Compound & Symmetry & Case & Functional & Result \\
\hline
Zn$_{6}$Mg$_{2}$S$_{5}$Se$_{3}$ & P3m1 & Ga substituting for Zn (Ga$_{Zn}$) (site 3 of 6), 1 in 18 & mBEEF & net μ$_{spin}$ per cell 0.999 μB; maximum local spin moment 0.317 μB \\
Ta$_{4}$LaO$_{12}$ & Im$\bar{3}$m & - & MS-B86bl & DOS near E$_{F}$ (about ±0.4 eV) 0.381 states/eV per atom \\
RuMo$_{2}$Se$_{4}$ & P$\bar{1}$ & Te substituting for Se (Te$_{Se}$) (site 4 of 4), 1 in 16 & HSE06 hybrid DFT & a-axis lattice constant 6.738 Å; unit-cell edge length b 6.688 Å; cell parameter along the c axis 6.820 Å; average of the 4 shortest interatomic distances from the doping site 2.725 Å; change in average atomic volume 1.482 % \\
W2V2S5Se3 & P3m1 & Al substituting for W (site 2 of 2), 1 in 6 & GAM & DOS near E$_{F}$ (about ±0.4 eV) 0.356 states/eV per atom; DOS spin polarization near E$_{F}$ -5.08 %; net μ$_{spin}$ per cell 5.902 μB; maximum local spin moment 1.244 μB \\
Cd$_{3}$Mg$_{2}$Se$_{2}$Te$_{3}$(0 1 0) surface & Imm2 & 4.5 Å film & DFT-LDA & CBM depth below vacuum 3.67 eV \\
Ge$_{2}$PtS$_{2}$Te$_{2}$ & C2/m & 2D slab, 2 layers & rVV10 & CBM depth below vacuum 5.47 eV \\
CoCrHf & Amm2 & Fe substituting for Co (Fe$_{Co}$) (next to 2 Co, 4 Cr and 6 Hf), 1 in 12 & HSE06 hybrid DFT & ΔE$_{sub}$ 0.84 eV \\
Ag$_{5}$Au$_{7}$(0 1 0) surface & C2/m & 4.3 Å film & DFT (PBEsol) & DOS near E$_{F}$ (about ±0.2 eV) 0.288 states/eV per atom \\